Calculated properties

crystal, space group, method, elastic Debye temperature [K], experimental value
hexagonal niobium diboride, -, DFT-r2SCAN, 872.6, "Debye temperature = 606 K (calorimetric, low-temperature heat capacity)"
SrZrTeO6, P312, N12, 396.7, -